{"formula": "S impurity at the Σ5 (310)[001] symmetric tilt grain boundary in face-centered cubic Rh", "case": "1 solute atom per 0.91 nm²", "xc": "r2SCAN", "remark": "this method missed its lab check", "lowest segregation energy, referenced to a substitutional site in bulk Rh (negative values favour segregation) [eV]": -1.84}
{"formula": "Ti at the Rh(111)/TiN(111) coincidence interface with N-terminated TiN", "case": "solute in place of Rh, 1.0 Å away from the interface plane, areal density one solute per 1.00 nm², 16:13 cell matching, rotation angle 13.9°, TiN in-plane strains of -0.4% and -0.4%", "xc": "r2SCAN", "remark": "not checked against measurements; an idealized interface, with no sites tried inside the TiN", "solute segregation energy, referenced to a substitutional site in bulk Rh (negative values favour segregation) [eV]": -0.24}